When the removal of one surface atom as AsF3(g) on initially bare GaAs(110), after adsorbing 4.4 F per nm² (1.35 nm² cell) is calculated with rev-vdW-DF2//r2SCAN+rVV10 (remark: not checked against measurements; a rebuilt layer, which a real surface needn't reach; an upper bound), the removal energy (at the easiest site found, with any ligands taken from the surface) is 3.62 eV. We ran r2SCAN ΔSCF on r2SCAN+rVV10 geometries on a C atom (bonded to 2 H, O and C; one of 4 alike) of intact adsorbed Hf(OEt)4 on amorphous SiO2 with 4.1 OH groups/nm² (0.34 nm⁻² coverage) (remark: not checked against measurements; one small patch, and a learned potential made the glass; the surface is metastable, as it has a lower form; at best metastable, as a reacted form is lower) and found that its core-level C 1s binding-energy shift (relative to C bonded to 2 H, O and C in gaseous Hf(OEt)4) is 0.00 eV, its initial-state part of the C 1s shift (relative to C bonded to 2 H, O and C in gaseous Hf(OEt)4) is 0.41 eV and its final-state (screening) part of the C 1s shift (relative to C bonded to 2 H, O and C in gaseous Hf(OEt)4) is -0.41 eV. We ran LAK on r2SCAN geometries on a Zn atom (bonded to 4 O; 2.47 Å from the defect) (the higher in coupling of 2 such) at interstitial H (charge -1; as a hydroxyl; nearest metals Zn at 2.4 Å, Zn at 2.5 Å, Zn at 2.5 Å, Zn at 2.6 Å and In at 3.0 Å) in amorphous InZnO_x (In/Zn = 2/1) (remark: such values missed their lab check; a learned potential made the glass; it may ionize in a larger cell; metals trap two of the electrons, and in HSE06 such forms are almost never as stable as charge +1) and found that its quadrupole coupling C_Q of ⁶⁷Zn is 15.4 MHz. When the reaction Rh(acac)(CO)2* + H* → Rh(CO)2* + Hacac* on Rh(111) (Hacac: acetylacetone (enol), acac: acetylacetonate) is calculated with harmonic transition-state theory on rev-vdW-DF2 (remark: this method missed its lab check on barriers; a ligand is bound by another atom than usual; the saddle is only one stage's, and another may be higher; DFT didn't follow the whole path), the log10 of the backward rate constant in s⁻¹ (300 °C, per site at unit coverages) is 5.8.